Crystal; Space group; System; Theory; Remark; Result
a-InGaZnO4 (cooling rate 3 K/ps); -; "O atom (bonded to 2 In, 1 Ga and 1 Zn; to 2 In and 1 Ga without the defect; 2.52 Å from the defect) at interstitial H (charge -1; as a hydroxyl; nearest metals Zn at 2.5 Å, Ga at 2.7 Å, Ga at 2.8 Å, Zn at 2.8 Å and In at 2.9 Å)"; LAK on r2SCAN geometries; "such values missed their lab check; a learned potential made the glass; metals trap two of the electrons, and in HSE06 such forms are almost never as stable as charge +1"; ¹⁷O quadrupolar coupling constant C_Q 2.46 MHz
monoclinic HfO2; P21/c; vanadium (V, which isn't a vacancy) on Hf's site; HSE; -; "shortest V–O bond length, q = +1 1.69 angstrom; vanadium displacement from the lattice site in the +1 charge state 0.22 angstrom; shortest V–O bond length, q = 0 1.83 angstrom; vanadium displacement from the lattice site in the 0 charge state 0.13 angstrom; shortest V–O bond length, q = -1 2.01 angstrom; vanadium displacement from the lattice site in the -1 charge state 0.06 angstrom"
4H-SiC; P63mc; B on Si's site next to a vacancy of Si, on the hexagonal site of Si and the hexagonal site of Si, net spin 3 μB at charge -2 and 2 μB at charge -3, in a metastable form at charge -3; HSE; "the spin is unsure; the pair isn't bound at some charges"; "(2-/3-) level relative to the valence band maximum 2.72 eV; (2-/3-) level's depth below the conduction band minimum 0.42 eV"
Σ33 (225)[1-10] STGB in CsCl-type IrAl; -; -; GGA-PBEsol; not checked against measurements; work of separation per unit area 3.90 J m-2
Ca1 F2; Fm-3m; C1 (fluorite) crystal structure; r²SCAN; -; "Bader charge of F (on the site beside 4 Ca and 6 F) -0.85 e; Bader charge of Ca (on the site beside 8 F) 1.69 e"
amorphous Si3N4 surface with 4.3 NH2 nm⁻² and 4.3 NH nm⁻²; -; "reaction EtSH → SEt* + H* (by S-H scission, opening one of the surface's Si-N bonds; EtSH = ethanethiol), A = 1.16 nm², P = 10 Pa"; transition-state theory on r2SCAN+rVV10; "this method missed its lab check on sticking probabilities; its edge-sharing tetrahedra may be unusually reactive; one patch of a glass that a learned potential made; the slab has a lower form; with estimated vibrations"; "log10 of the pre-exponential factor for the reaction from the adsorbed state in s⁻¹ at 250 °C 11.8; decadic logarithm of the rate coefficient in s⁻¹ for reaction out of the adsorbed state at 250 °C 4.6"
sinoite (Si2ON2); -; Si-site Pd (Pd_Si); DD-RSH-CAM; "less sure for a partly filled d or f shell; the carriers may be the host's own; a charge may not be stable; the host's gap may be too wide"; "(2+/+) level relative to the valence band maximum 0.79 eV; (2+/+) level's depth below the conduction band minimum 7.32 eV"
gas-phase DI process e⁻ + Al(O2CH) → Al + O2CH⁺ + 2e⁻ accompanied by isomerization of the fragment ion; -; -; ωB97M-V//ωB97X-D3(BJ); not checked against measurements; thermodynamic threshold energy at 0 K 12.97 eV
cyclo-CH2CH2CH2CH2CH2_ads at the W(110) surface; -; -; detailed balance with unit sticking on rev-vdW-DF2; this method missed its lab check on binding energies; "log10(kd/s⁻¹) for desorption at 200 °C 9.9; log10(kd/s⁻¹) for desorption at 300 °C 11.0; log10(kd/s⁻¹) for desorption at 400 °C 11.7"
isolated neutral Be–Ta diatomic system; -; energies in the center-of-mass system, collision at zero impact parameter, lowest state found; scalar-relativistic r2SCAN; not checked against measurements; "minimum approach distance at an energy of 300 eV 0.576 angstrom; minimum approach distance at an energy of 1000 eV 0.3846 angstrom; minimum approach distance at an energy of 3000 eV 0.2461 angstrom"
gas-phase dissociative electron attachment e⁻ + BiMe3 → BiMe2 + CH3⁻; -; -; ωB97M-V//ωB97X-D3(BJ); not checked against measurements; thermodynamic threshold energy at 0 K 2.12 eV
hydrogenated amorphous silicon carbonitride (SiCN:H) with 39% H (modelled as Si36N22C28H54); -; reaction Si-CH3 + HCl → Si-Cl + CH4 of one molecule with one Si-CH3 bond, at one 1.87 Å bond picked for a low transition state, with the attacked Si bonded to 1 N and 3 C, and the leaving C to 3 H and 1 Si at angles of 111°, 111° and 112° to the bond, before the molecule comes; r2SCAN+rVV10; the glass is a bond-switching model; "attacked-Si Bader charge 2.88 e; Bader charge on the leaving C atom -0.70 e"
a-HfO2-coated a-SiO2; -; "interstitial H (charge +1; 4.6 Å into the amorphous HfO2 from the interface; nearest its centre are H at 0.0 Å, O at 1.0 Å and O at 2.1 Å) in a stack"; PBEsol on HSE06 geometries; "atoms' shifts narrowly missed their lab check; one small model of the interface"; "initial-state ΔBE(Hf 4f) due to the defect (single atom, lower ΔBE of 2 site types 2.8 Å from defect center) 0.25 eV; initial-state ΔBE(Hf 4f) due to the defect (single atom, higher ΔBE of 2 site types 2.8 Å from defect center) 0.41 eV; initial-state O 1s XPS shift produced by the defect at a single atomic site 3.0 Å from its center 0.17 eV; initial-state Hf 4f XPS shift produced by the defect at a single atomic site 3.0 Å from its center 0.19 eV; initial-state Hf 4f XPS shift produced by the defect at a single atomic site 3.1 Å from its center 0.16 eV; initial-state O 1s XPS shift produced by the defect at a single atomic site 3.1 Å from its center 0.14 eV"
N-doped Σ5 (210)[001] symmetric tilt grain boundary in fcc Rh; -; interstitial solute, N/A = 3.1 nm⁻²; r2SCAN + Landauer transport; "this method missed its lab check on pure metals' clean boundaries; may not be converged"; "impurity-induced excess boundary resistance (resistance × area) 0.089 fΩ m²; AR 0.398 fΩ m²; average electron reflection coefficient 48.4 %; area-normalised Landauer conductance, G/A 1.216 ×10¹⁵ S/m²"
P1 Pt1 Y1; P-6m2; -; RPBE + Boltzmann transport with electron-phonon scattering; the same calculation in r2SCAN missed its lab check; "ρa(295 K), phonon-limited 34.2 μΩ cm; ρc(295 K), phonon-limited 27.1 μΩ cm; phonon-limited ρ (295 K, from direction-averaged σ) 31.5 μΩ cm; EMFP at 295 K (ρλ product / phonon-limited resistivity) 5.72 nm"
non-crystalline In–Ga–Zn oxide with [In]:[Ga]:[Zn] = 2:2:1; -; "O atom (bonded to 2 In and 1 Ga; 3.88 Å from the defect) at interstitial H (charge -1; as a hydroxyl; nearest metals Zn at 2.4 Å, Ga at 2.5 Å, In at 2.5 Å, In at 3.0 Å and Ga at 3.2 Å)"; r²SCAN; "such values missed their lab check; a learned potential made the glass; it may ionize in a larger cell; metals trap two of the electrons, and in HSE06 such forms are almost never as stable as charge +1"; "¹⁷O quadrupolar coupling constant C_Q 4.79 MHz; η (EFG) 0.42"
wurtzite-structure AlN with an overall cation-site In fraction of 25% and the dopants placed only in every other basal plane; -; σ = 0, Al36In12N48 supercell; r²SCAN; -; "static dielectric constant perpendicular to c at fixed strain 8.86; static relative permittivity εr along c at constant strain 9.78"
otherwise pristine GaAs(001)-(2×4)β2; -; "reaction AsH2* → AsH* + H* (decomposition of an adsorbed fragment; the group's H moves to a surface As atom that is three or more bonds from its site, and its As atom bonds to a surface Ga atom that is two bonds from its site) at a threefold atom at the trench's edge and the dimer atom that it bears (Ga-AsH2 and As-H), surface supercell of 2.55 nm²"; HSE06-D3(BJ)//r2SCAN+rVV10; r2SCAN+rVV10 missed its lab check on barriers; "Ea 1.35 eV; activation energy of the reverse reaction 0.83 eV"
Ga-Y co-doped wurtzite AlN with 4.17% Ga and 4.17% Y on the cation sites; -; 0 GPa, Al44Ga2Y2N48 quasirandom supercell, single configuration; LDA; not checked against measurements; "a lattice parameter 3.120 angstrom; cell parameter c 4.979 angstrom"
gaseous NbF5(thf); -; thf: tetrahydrofuran; PBE0-D3(BJ); -; "dipole moment of the molecule, μ 6.08 D; HOMO level -8.98 eV; calculated HOMO–LUMO gap 6.59 eV; zero-point correction 343.6 kJ mol⁻¹; molar entropy under standard conditions of pressure, 298 K 477 J/(mol K); harmonic wavenumber of the most intense infrared absorption 674 cm⁻¹"
removal of one chlorine atom from an isolated RuF3Cl molecule to leave RuF3; -; -; PBE0-D3(BJ)//ωB97X-D3(BJ); "not checked against measurements; a ground state's spin is unsure"; bond dissociation energy D_0 2.49 eV
LaF3(0001); -; reaction La* + F* + Hhfac(g) → La(hfac)* + HF(g) at a top La atom (originally bonded to 9 F), 1.33 nm² cell; r2SCAN+rVV10; not checked against measurements; reaction energy of the ligand's uptake -0.35 eV
RuAl; Pm-3m; free-standing 1.04 nm thick (100) film, 7 atomic layers, both faces Al-terminated, with 5.6 Cl atoms/nm² adsorbed in an ordered layer on the top face, 300 K, current along [011]; RPBE on rescaled r2SCAN geometries; not checked against measurements; "Sharvin conductance per unit width with EF shifted by -0.2 eV 12.6 G₀/nm; Sharvin conductance per unit width with EF shifted by -0.1 eV 11.8 G₀/nm; Sharvin conductance per unit width with EF shifted by +0.1 eV 8.45 G₀/nm; Sharvin conductance per unit width with EF shifted by +0.2 eV 7.76 G₀/nm"
Al lattice self-diffusion; -; -; GGA-PBEsol; the same calculation in r2SCAN missed its lab check; "E_f(V_Al) 0.76 eV; E^f_SIA (Al) 3.03 eV"
otherwise H-covered Si(001)-2×1 with unrebonded SB steps; -; reaction Ge2H6(g) → Ge2H5* + H* (dissociative adsorption) at two neighbouring atoms of a step's edge (bare Si and bare Si), 4.73 nm² cell; RPBE//r2SCAN+rVV10; "r2SCAN+rVV10 missed its lab check on barriers; a barrierless path may exist; a spin crossing wasn't calculated"; "activation barrier from the adsorbed state 0.07 eV; ETS relative to separated reactants 0.41 eV; activation energy of the reverse reaction 2.17 eV; effective energy barrier (largest climb from any state to any later state on the path) 0.41 eV"
HexSH adsorbed on bare θ-TaN(0001), ending in Ta; -; coverage 1.12 per nm², intact; vdW-DF2; "the same calculation in r2SCAN+rVV10 missed its lab check; the surface is metastable, as it has a lower form; at best metastable, as a reacted form is lower in r2SCAN+rVV10"; Ead (negative values indicate attraction to the surface) -1.69 eV
surface reaction Mo(C2H5)Cl3_ads → Mo(C2H4)Cl3_ads + H_ads on single-crystal Mo(110); -; -; harmonic transition-state theory on RPBE//rev-vdW-DF2; a bond is so stretched that an adsorbate may be little more than its pieces; "decadic logarithm of the forward rate coefficient in s⁻¹ at 200 °C 5.5; decadic logarithm of the forward rate coefficient in s⁻¹ at 300 °C 6.8; decadic logarithm of the forward rate coefficient in s⁻¹ at 400 °C 7.7"
clean (100) surface of TiN; -; reaction thiophene → C4H3S* + H* (by C-H scission, on the surface's metal atoms), supercell area of 1.16 nm²; optB88-vdW//r2SCAN+rVV10; not checked against measurements; energy change of reaction from isolated reactants to adsorbed products -0.17 eV
an isolated pair of neutral N and Ar atoms; -; lowest electronic state found, relative to the separate atoms; scalar-relativistic PBE0; not checked against measurements; "pair interaction energy at an interatomic distance of 0.35 Å 859.8 eV; pair interaction energy at an interatomic distance of 0.4 Å 619.4 eV; pair interaction energy at an interatomic distance of 0.45 Å 463.0 eV; pair interaction energy at an interatomic distance of 0.5 Å 356.8 eV; pair interaction energy at an interatomic distance of 0.6 Å 219.4 eV; pair interaction energy at an interatomic distance of 0.7 Å 129.3 eV"
isolated neutral Li–Br diatomic system; -; lowest-energy state found, with respect to the isolated atoms; scalar-relativistic CCSD(T); not checked against measurements; "pair interaction energy at an interatomic distance of 1 Å 26.94 eV; pair interaction energy at an interatomic distance of 1.1 Å 17.91 eV; pair interaction energy at an interatomic distance of 1.2 Å 11.16 eV; pair interaction energy at an interatomic distance of 1.3 Å 6.208 eV; pair interaction energy at an interatomic distance of 1.4 Å 2.662 eV; pair interaction energy at an interatomic distance of 1.5 Å 0.172 eV"
hexagonal La2O3; P-3m1; vacancy of La next to a vacancy of O, charge -2, spin 1/2, on the O site with 4 La at a mean 2.39 Å, about Cs symmetry, nucleus: La with 7 O at 2.37 to 2.73 Å, 6.17 Å from the atom with the most spin; DD-PBE0 on HSE06 geometries; the isotropic part lacks core polarization; "¹³⁹La Fermi contact hyperfine coupling 20.7 MHz; anisotropic ¹³⁹La hyperfine coupling constant b (A∥ = a + 2b) 2.01 MHz"
amorphous In-Ga-Zn oxide (In:Ga:Zn = 3:1:1); -; "In atom (neighbours O at 2.11, 2.16, 2.17, 2.17, 2.22 and 2.35 Å; nearest metal Zn at 2.95 Å; 3.39 Å from the defect) at an O vacancy holding one H (charge 0; as H on metal; the missing O was bonded to 3 In and 1 Ga; nearest metals Ga at 1.6 Å, In at 2.3 Å, In at 2.5 Å, In at 3.6 Å and Ga at 3.8 Å)"; LAK on r2SCAN geometries; "a learned potential made the glass; it may ionize in a larger cell; this form is never the stable one in HSE06"; "s-like net spin within the atom's PAW radius 0.003 electrons; spin-up minus spin-down p occupancy of the atom's PAW sphere 0.004 electrons; local d spin magnetization in the PAW sphere 0.001 electrons"